Calculated properties

When a Sc-for-Ga substitution (ScGa) in wurtzite gallium nitride (isotropic average, with 1e20 neutral defects per cm³) is calculated with r²SCAN + T-matrix and Boltzmann transport (remark: this method missed its lab check), the phonon heat conductivity at a temperature of 200 K is 259 W m-1 K-1, the phonon heat conductivity at a temperature of 400 K is 132 W m-1 K-1 and the phonon heat conductivity at a temperature of 600 K is 88.8 W m-1 K-1.
We ran r2SCAN meta-GGA on interstitial H in amorphous In-Ga oxide (In:Ga = 1:2) (charge -1, with H bonded to Ga at 1.63 Å, Ga at 1.78 Å, and 2.32 Å from the nearest O) (remark: a learned potential made the glass; this method's wavenumbers just missed their lab check) and found that its highest-frequency H vibrational mode (harmonic) is 1846 cm⁻¹ and its Q_B(H) is -0.48 e.
When the surface reaction EtCpH(ads) → EtCp(ads) + H(ads) on Ir(211) (EtCpH: 1-ethylcyclopentadiene) is calculated with RPBE//rev-vdW-DF2, the activation energy from the adsorbed reactant is 0.80 eV and the transition-state energy relative to the gas-phase reactant is -1.08 eV.
When the H-B pair (Hᵢ–B(Si)) in α-quartz silica (overall spin moment 1 μB when the defect charge is +1, 0 μB when it is 0) is calculated with HISS (remark: one vibration describes it poorly; from an extrapolated curve; such values missed their lab check), the electron–phonon coupling strength (Huang–Rhys factor) in charge state +1, from the geometry of charge state 0 is 35.
We ran scalar-relativistic CCSD(T) on an isolated Fe⁰–Ru⁰ atom pair (different orbitals for different spins, lowest state found) (remark: unlike r2SCAN's) and found that its difference between the numbers of majority- and minority-spin electrons at 1.5 Å is 0.00.
When the ligand dissociation step Ru(acac)2* → Ru(acac)* + acac* over Ru(101̄1) (acac: acetylacetonate) is calculated with RPBE//rev-vdW-DF2 (remark: no saddle, and the path may rise further), the barrier along the proposed path, relative to the adsorbed reactant is 0.79 eV.
When H interstitial in an amorphous In-Zn mixed oxide (In:Zn = 1:2 by moles of metal) (156-atom cell, configuration 3, Fermi energy at the conduction band edge, ½H₂ reference) is calculated with HSE06 (relaxed in HSE06) (remark: a learned potential made the glass; not checked against measurements), the E_f at the most stable site (q = +1) is -1.37 eV and the defect formation energy at the lowest-energy site (q = -1, only the hydride counted for q = -1) is 0.71 eV.
When an O atom (bonded to 3 Ga at 1.88 to 1.99 Å) in amorphous Ga₂O₃ (a-Ga₂O₃) (undefected host, quenched structure no. 4) is calculated with HSE06 on r²SCAN geometries (remark: such values missed their lab check; a learned potential made the glass), the ¹⁷O quadrupole coupling C_Q (eQV_zz/h) is -5.43 MHz.
We ran r2SCAN meta-GGA on an O atom (bonded to 2 In and 1 Ga; to 2 In and 2 Ga without the defect; 2.51 Å from the defect) at an O vacancy holding one H (charge -1; as H on metal; the missing O was bonded to 2 In and 1 Ga; nearest metals In at 1.7 Å, In at 1.8 Å, In at 2.1 Å, In at 3.0 Å and In at 3.6 Å) in amorphous In-Ga-Zn oxide (In:Ga:Zn = 4:1:1) (remark: not checked against measurements; a learned potential made the glass; it may ionize in a larger cell; metals trap two of the electrons, and in HSE06 such forms are almost never as stable as charge +1; without the cell's charged background, about 0.2 eV higher per unit of positive charge; with the core hole its sign may differ) and found that its initial-state ΔBE(O 1s) vs. the O mean in the defect-free film is -0.42 eV and its O 1s BE shift (initial state only, same atom, defective minus pristine) is -0.35 eV.
When gaseous W(NH2)3 (name: triamidotungsten) is calculated with binary-encounter-Bethe (BEB) theory on Hartree-Fock orbitals with an ωB97M-V threshold (remark: not checked against measurements; Hartree-Fock's electronic state may differ from DFT's), the maximum of the total ionization cross section σ_ion(E) for electron collisions is 13.6 Å² and the electron kinetic energy at the ionisation cross-section peak (E_peak) is 74 eV.
When perovskite SrTiO3 with 6 Sn for Ti in 8 formula units (one quasi-random cell, stress-free, space group P21, pseudocubic axes a ≤ b ≤ c) is calculated with DFT-LDA (remark: not checked against measurements; omits the quantum motion that keeps real SrTiO3 non-polar; includes local shifts around the defects), the average polar displacement of Ti along a is 0.000 Å, the avg. Ti polar shift ∥ b is 0.094 Å, the site-averaged Ti polar displacement δ_c is 0.000 Å and the formal-charge ionic polarization is 4.0 μC cm⁻².
When interstitial B in ferroelectric LiTaO3 (space group R3c) is calculated with DD-RSH-CAM (remark: a lower state may be missing; this method missed its lab check), the (+3/+1) level relative to the valence band maximum is 5.69 eV, the (+3/+1) level's depth below the conduction band minimum is 0.93 eV, the (+1/−1) level relative to the valence band maximum is 5.92 eV and the (+1/−1) level's depth below the conduction band minimum is 0.70 eV.